{"formula": "non-polar orthorhombic (Pbcn) Hf0.5Zr0.5O2 with Ti on 6.25% of the cation sites", "case": "clamped to the polar phase's (001) plane at -1% biaxial strain, in its own lowest orientation, one quasi-random Hf15Zr15Ti2O64 cell", "xc": "DFT (r2SCAN)", "remark": "not checked against measurements", "shortest lattice parameter of the pseudocubic cell [Å]": 4.980, "intermediate pseudocubic lattice parameter [Å]": 5.212, "length of the longest pseudocubic cell edge [Å]": 5.665}
{"formula": "bixbyite In2O3", "sg": "Ia-3, no. 206", "case": "substitutional Sn impurity at the In site, In position of site symmetry S6, defect charge +1, defect density 1E20/cm³, electron-phonon scattering not included", "xc": "HSE06 (partly with r2SCAN force constants) + T-matrix and Boltzmann transport", "remark": "the same calculation in r2SCAN missed its lab check on dopants that give free carriers; the defect's scattering is probably a little low", "κph at 300 K for a 20 nm phonon-boundary scattering length [W/mK]": 3.75, "κph at 300 K for a 100 nm phonon-boundary scattering length [W/mK]": 6.19, "κph at 300 K for a 1000 nm phonon-boundary scattering length [W/mK]": 10.2}
{"formula": "monoclinic ZrO2", "case": "substitutional Os impurity at the Zr site, spin magnetic moments of 1 and 0 μB in charge states -3 and -4, respectively, metastable in charge state -3", "xc": "DFT (r2SCAN)", "remark": "one charge is never the lowest (negative U); such energies were too low in their lab check", "vertical absorption energy for exciting an electron from the defect at charge -4 to the conduction band [eV]": 1.63}
{"formula": "LaSi2", "sg": "I41/amd", "case": "jump of one host Si atom into a neighboring Si vacancy, 2.34 Å jump with fractional vector 0, 0, -0.17", "xc": "RPBE + a wind-force scattering model", "remark": "the same calculation in r2SCAN missed its lab check; may not be converged; its sign is often wrong in transition metals", "wind effective valence times resistivity, K, with the current parallel to the atomic jump (negative sign for a wind force along the electron flow) [micro-ohm cm]": -305}
{"formula": "H-covered AlN(0001)", "case": "neutral In atom on Al's site, H on three top atoms in four, 1.00 nm² cell", "xc": "HSE06-D3(BJ)//r2SCAN+rVV10", "remark": "includes a rearrangement of the surface; its k-points omit Γ, so the gap may be too wide", "calculated gap of the thin slab with its surface states (with In in the top atomic layer (a covered site)) [eV]": 4.89, "highest occupied level of the slab (with In in the top atomic layer (a covered site), relative to vacuum) [eV]": -8.49, "lowest unoccupied level of the slab (with In in the top atomic layer (a covered site), relative to vacuum) [eV]": -3.60, "calculated gap of the thin slab with its surface states (with In in the top atomic layer (a threefold site)) [eV]": 3.32, "highest occupied level of the slab (with In in the top atomic layer (a threefold site), relative to vacuum) [eV]": -8.49, "lowest unoccupied level of the slab (with In in the top atomic layer (a threefold site), relative to vacuum) [eV]": -5.17}
{"formula": "amorphous SiO2 with 2.1 OSiMe3 and 2.1 OH per nm², with adsorbed BCl3", "case": "undissociated, 0.69 molecules/nm²", "xc": "HSE06-D3//r2SCAN+rVV10", "remark": "not checked against measurements; distant slab atoms move, so it may depend on the cell's size; one small patch, and a learned potential made the glass; the surface is metastable, as it has a lower form; at best metastable, as a reacted form is lower in r2SCAN+rVV10", "E_ads (negative for stable adsorption) [eV]": -0.76}
{"formula": "hydroxylated monoclinic HfO2(-111), with 2.3 terminal OH and 2.3 bridging OH per nm²", "case": "Mo atom (bonded to 2 O and 2 Cl, and to 2 O of the surface) of intact adsorbed MoO2Cl2, coverage 0.76 per nm²", "xc": "PBEsol ΔSCF on r2SCAN+rVV10 geometries", "remark": "its lab check passed, but had no case like this; its calibration, in a metal, may not carry over; less sure, as electrons probably drifted into a level that the hole pulls down; functionals disagree widely; less sure for a transition metal in a compound", "BE(Mo 3d5/2) relative to E_vac of the surface prior to adsorption (single-line experimental calibration) [eV]": 237.00}
{"formula": "amorphous Ta2O5 surface bearing 4.7 OH groups per nm²", "case": "tetrakis(dimethylamido)hafnium adsorbed on a full inhibitor layer of acetic acid (bound by AcOH + OH* → C2H3O2* + H2O; 3.9 per nm²), less one molecule per cell,, 1.27 nm² supercell", "xc": "r2SCAN+rVV10", "remark": "not checked against measurements; one patch of a glass that a learned potential made; the slab has a lower form", "molecular adsorption energy, E(surface + molecule) − E(surface) − E(molecule) [eV]": -1.53}
{"formula": "the gas-phase dissociation AlMe2(acac)⁻ → AlMe2⁻ + acac", "case": "acac: acetylacetonato", "xc": "ωB97M-V//ωB97X-D3(BJ)", "remark": "not checked against measurements", "0 K dissociation energy [eV]": 5.71}
{"formula": "a-SiCN:H (39 at.% H, Si36N22C28H54)", "case": "reaction Si-N + HCl → Si-Cl + H-N of one molecule with one Si-N bond, cleavage of one typical 1.77 Å bond between the attacked Si (bonded to 3 N, 1 C) and N (bonded to 3 Si, at 118° and 122° to the cleaved bond)", "xc": "r2SCAN+rVV10", "remark": "barely checked against measurements; the glass is a bond-switching model; probably about 0.2 eV too low, to judge by coupled cluster on molecules; the highest of 2 saddles; the molecule is no longer intact at the start", "ETS − E(lowest state of the molecule beside the bond) [eV]": 0.81}
{"formula": "HfO2:Ca (Pca2₁, 3.12% cation-site substitution, 1.56% of O sites vacant for charge balance)", "case": "(001)-oriented film at -2% epitaxial strain, biaxial, one Hf31CaO63 special quasirandom structure, uniform switching in which polar layers become spacers and vice versa", "xc": "HSE06 on r2SCAN+rVV10 geometries", "remark": "not checked against measurements", "ΔEsw (switching barrier) [meV per formula unit]": 74.0}
{"formula": "CHCN adsorbed on the W (110) facet", "xc": "r2SCAN+rVV10//rev-vdW-DF2", "remark": "the same calculation in rev-vdW-DF2 missed its lab check", "formation energy relative to CH4(g), NH3(g) and H2(g) [eV]": 1.52}
{"formula": "cubic Ir", "sg": "Fm-3m, no. 225", "case": "O on an interstitial site at the 90° (edge) 1/2⟨110⟩ dislocation, dislocation with b = 1/2⟨110⟩ lying along ⟨112⟩ in the (111) slip plane, defect–image distance 9.4 Å along the line", "xc": "DFT-PBEsol", "shortest interatomic distance to O in the bulk crystal [Å]": 1.93, "Löwdin atomic charge on O (bulk) [e]": -0.57}
{"formula": "low-density amorphous InGaZnO4 (4.75 g/cm³)", "case": "O atom (neighbours Ga at 1.80 Å (which has 4 O), Zn at 1.91 Å (4 O), In at 2.10 Å (5 O)), defect-free quenched configuration #2, spectral broadening 1 eV, measured ZnO peak used as the energy calibration standard", "xc": "LAK with a full core hole on r2SCAN geometries", "remark": "not checked against measurements; a learned potential made the glass", "O K-edge absorption cross section at the 1st of 2 peaks [Mb]": 0.95, "O K-edge XANES peak height (absolute cross section, 2nd of 2 peaks) [Mb]": 0.44}
{"formula": "the transition state of the gas-phase reaction RuO4 + SiH(OSiH3)3 → RuO2(OSi(OSiH3)3)(OH)", "case": "singlet path; second reactant: a molecular model of a hydride; surface modeled: silica", "xc": "ωB97X-D3(BJ)", "imaginary-mode wavenumber (magnitude) [1/cm]": 641, "total Hirshfeld charge of the reactant 1 fragment [e]": -0.03}
{"formula": "amorphous multicomponent oxide with In, Ga and Zn cations in a mole ratio of 4:1:1", "case": "In atom (bonded to 5 O at 2.07 to 2.17 Å), defect-free, melt-quenched sample 4", "xc": "DFT (r2SCAN)", "remark": "such values missed their lab check, which had only other elements; a learned potential made the glass", "¹¹⁵In NMR quadrupolar coupling parameter C_Q [MHz]": -202, "electric field gradient asymmetry parameter": 0.53}
{"formula": "the reaction RhCl(PF3)2* → RhCl(PF3)* + PF3* on Rh(111) precovered with 2.5 Cl per nm²", "case": "1.57 nm² cell", "xc": "RPBE//rev-vdW-DF2", "remark": "it may split as it lands; no saddle, as the path falls straight to the products", "barrier along the proposed path, relative to the adsorbed reactant [eV]": 0.13}
{"formula": "amorphous In-Zn-O with In:Zn = 1:3", "case": "In atom (bonded to 5 O; to 6 O without the defect; 2.17 Å from the defect) at an O vacancy (charge +2; the missing O was bonded to 3 In and 1 Zn; nearest metals In at 2.0 Å, In at 2.2 Å, In at 2.6 Å, Zn at 2.8 Å and Zn at 2.9 Å)", "xc": "LAK on r2SCAN geometries", "remark": "such values missed their lab check, which had only other elements; a learned potential made the glass; includes a lasting rearrangement of the glass", "¹¹⁵In NMR quadrupolar coupling parameter C_Q [MHz]": 145}
{"formula": "beta-Si3N4", "case": "Si-O pair (Si_N–O_N), charge 0, on the N site with 3 Si at 1.73 to 1.74 Å, atom: N with 3 Si at 1.72 to 1.75 Å, 2.8 Å from the defect", "xc": "r2SCAN ΔSCF", "remark": "such values missed their lab check", "N 1s binding energy shift with respect to the corresponding site in the pristine bulk [eV]": 0.31, "N 1s binding energy minus its site-averaged value in the defect-free lattice [eV]": 0.41, "initial-state N 1s binding-energy shift with respect to the corresponding site in the pristine crystal [eV]": 0.31, "final-state contribution to the N 1s core-level shift relative to the same site in the perfect crystal [eV]": 0.00}
{"formula": "gaseous In(NMe2)2", "case": "name: bis(dimethylamido)indium", "xc": "ωB97M-V//ωB97X-D3(BJ)", "N(2p) character of the attached electron's orbital at the anion's equilibrium geometry [%]": 36, "In(5s) character of the attached electron's orbital at the anion's equilibrium geometry [%]": 29, "In(5p) character of the attached electron's orbital at the anion's equilibrium geometry [%]": 19, "H(1s) character of the attached electron's orbital at the anion's equilibrium geometry [%]": 8, "r_rms of the extra electron's orbital in the relaxed anion [Å]": 2.4}
{"formula": "In(C10H12N2O8)(H2O)2⁻ (aq)", "case": "dodecahedral, singlet, ligand bound by 2 amine N and 4 carboxyl O; ligand, in any protonation state: ethylenediaminetetraacetate", "xc": "ωB97M-V/SMD//B3LYP-D4 with no outer waters", "energy of the highest occupied molecular orbital [eV]": -9.474, "LUMO energy (may be a diffuse state) [eV]": 0.500, "implicit-solvent free energy of solvation [kJ mol⁻¹]": -334.7, "molecular dipole moment referenced to the center of mass [D]": 6.09}
{"formula": "gas-phase dissociative ionization e⁻ + GeMe2I → GeMe2⁺ + I + 2 e⁻", "xc": "PBE0-D3(BJ)//ωB97X-D3(BJ)", "remark": "not checked against measurements", "Eth (thermochemical, 0 K) [eV]": 9.82}
{"formula": "electron attachment to an isolated Si(OH)2 molecule with dissociation into neutral Si(OH) and the OH⁻ anion", "xc": "CCSD(T)//ωB97X-D3(BJ)", "remark": "not checked against measurements", "Eth (thermochemical, 0 K) [eV]": 3.60}
{"formula": "dissociation of adsorbed CH2NH into CHNH* and H* on Si-terminated Mo5Si3(110)", "xc": "RPBE//rev-vdW-DF2", "remark": "not checked against measurements", "reaction energy for separately adsorbed reactants and products [eV]": 0.22}
{"formula": "beta-Ga2O3", "sg": "C2/m", "case": "threefold (two octahedral Ga neighbors) O site", "xc": "hybrid DFT (HSE06)", "dNN(O–Ga) [Å]": 1.83, "bond-stretching force constant k between O and its nearest Ga neighbor [eV/Å²]": 12.9, "distance from O to each of its 2nd to 3rd closest Ga neighbors [Å]": 1.94, "bond-stretching force constant between oxygen and each of its 2nd to 3rd closest gallium atoms [eV/Å²]": 5.8}
{"formula": "gas-phase dissociative attachment (e + Ru(CO)3(N2) → N2 + Ru(CO)3⁻)", "xc": "r2SCAN-D4//ωB97X-D3(BJ)", "remark": "not checked against measurements", "Eth (thermochemical, 0 K) [eV]": -1.00}
{"formula": "reaction C6H6* → cyclo[CCHCHCHCHCH]* + H* on Si-terminated C49-TiSi2(021) (axes a < c < b)", "xc": "optB88-vdW//rev-vdW-DF2", "remark": "not checked against measurements", "reaction energy for separately adsorbed reactants and products [eV]": -0.28}
{"formula": "otherwise clean Si0.5Ge0.5(001)-(2×1) strained to the Si lattice constant (−2.0%)", "case": "reaction SiH2* → SiH* + H* (decomposition of an adsorbed fragment; the group's H moves to a surface Ge atom that is bonded to its site) bridging neighbouring atoms of two dimers in one row (Si and Si), 2.36 nm² surface cell", "xc": "r2SCAN+rVV10", "remark": "one random arrangement of the alloy; the reference surface relaxed to a lower form", "H-Ge bond length of the newly formed bond in the product [Å]": 1.54}
{"formula": "cubic Pt", "sg": "Fm-3m, no. 225", "case": "Zn_Pt at the unstable stacking fault along the 1/6[11-2] slip path on (111)", "xc": "DFT (r2SCAN)", "remark": "not checked against measurements", "ΔE_seg (site adjacent to the fault plane, nearest position, negative = segregation favored) [eV]": 0.031, "segregation energy at the lowest-energy site near the fault (negative = bound) [eV]": -0.038, "change in fault energy per 1% of sites, estimated for a dilute random solid solution [mJ/m²]": -3.3}
{"formula": "SiH2F(ads) → SiH2(ads) + F(ads) on NiSi(111) with mixed Ni/Si termination", "xc": "rev-vdW-DF2", "remark": "this method missed its lab check", "energy barrier for the surface reaction from the adsorbed initial state [eV]": 0.56}
{"formula": "loss of F⁺ from gas-phase AlF(OH)⁺ leaving neutral Al(OH)", "xc": "ωB97M-V//ωB97X-D3(BJ)", "remark": "not checked against measurements", "0 K dissociation energy [eV]": 14.02}
{"formula": "gas-phase dissociative electron attachment e⁻ + ZnHEt → ZnEt⁻ + H", "xc": "CCSD(T)//ωB97X-D3(BJ)", "remark": "not checked against measurements", "Eth (thermochemical, 0 K) [eV]": 2.52}